DFT results

Within HSE06, CaHCl$_{3}$ [P2$_{1}$/c] is found to have a calculated E$_{gap}$ of 7.19 eV. Within HSE06, WCrSr$_{2}$O$_{6}$ [P2$_{1}$/c] is found to have a calculated E$_{gap}$ of 0.42 eV.